[DFT (r2SCAN)] Ta2Tc (#139): Fermi-level DOS including spin-orbit effects = 0.33 per eV per atom
[DFT (r2SCAN)] MnRhSn4 (I422): Fermi-level DOS including spin-orbit effects = 0.32 per eV per atom
[DFT (r2SCAN)] Zr4AuAs (P4/mcc): Fermi-level DOS including spin-orbit effects = 0.68 per eV per atom
[DFT (r2SCAN)] Al2IrMn2RhTi2 (#115): Fermi-level DOS including spin-orbit effects = 0.27 per eV per atom, cohesive energy Ec including the spin-orbit interaction = 5.03 eV atom⁻¹
[DFT (r2SCAN)] AuIr2Mg3Y3 (#189): Fermi-level DOS including spin-orbit effects = 0.56 per eV per atom
[DFT (r2SCAN)] LiAc3Ru2O9 (P-3m1): Fermi-level DOS including spin-orbit effects = 0.17 per eV per atom
[DFT (r2SCAN)] Fe2MoPt9 (#123): Fermi-level DOS including spin-orbit effects = 0.69 per eV per atom
[DFT (r2SCAN)] Ir3Rh2 (#139): Fermi-level DOS including spin-orbit effects = 1.11 per eV per atom, cohesive energy Ec including the spin-orbit interaction = 5.96 eV atom⁻¹
[DFT (r2SCAN)] Ni6Pt5Ge (Immm): Fermi-level DOS including spin-orbit effects = 1.10 per eV per atom
[r2SCAN+rVV10] La4Bi2SbN2 (C2/m): Fermi-level DOS including spin-orbit effects = 0.18 per eV per atom
[DFT (r2SCAN)] BPtTa (#63): Fermi-level DOS including spin-orbit effects = 0.30 per eV per atom, cohesive energy Ec including the spin-orbit interaction = 7.06 eV atom⁻¹
[DFT (r2SCAN)] CoLaSn3 (#107): Fermi-level DOS including spin-orbit effects = 0.40 per eV per atom
[DFT (r2SCAN)] InPtRhY (#216): Fermi-level DOS including spin-orbit effects = 0.66 per eV per atom
[DFT (r2SCAN)] Pd2PtCu6 (C2/m): Fermi-level DOS including spin-orbit effects = 0.30 per eV per atom
[r2SCAN+rVV10] BiPtRb (#12): Fermi-level DOS including spin-orbit effects = 0.42 per eV per atom
[DFT (r2SCAN)] AuPd2V (#47): Fermi-level DOS including spin-orbit effects = 0.54 per eV per atom
[DFT (r2SCAN)] C2Nb4SbZn (#187): Fermi-level DOS including spin-orbit effects = 0.41 per eV per atom
[r2SCAN+rVV10] RuSe4Ta (#31): Fermi-level DOS including spin-orbit effects = 0.15 per eV per atom
[r2SCAN+rVV10] Sc6SnBi2Te3 (C2/m): Fermi-level DOS including spin-orbit effects = 0.40 per eV per atom
[DFT (r2SCAN)] Au3Ba2SnZn4 (#115): Fermi-level DOS including spin-orbit effects = 0.51 per eV per atom
[DFT (r2SCAN)] Ga2LaPtRh (#129): Fermi-level DOS including spin-orbit effects = 0.42 per eV per atom
[DFT (r2SCAN)] Co2AuTe4 (Fd-3m): Fermi-level DOS including spin-orbit effects = 0.30 per eV per atom
[DFT (r2SCAN)] PtRuTi2 (#63): Fermi-level DOS including spin-orbit effects = 0.68 per eV per atom, cohesive energy Ec including the spin-orbit interaction = 5.99 eV atom⁻¹
[DFT (r2SCAN)] AuHf2Rh2 (#127): Fermi-level DOS including spin-orbit effects = 0.64 per eV per atom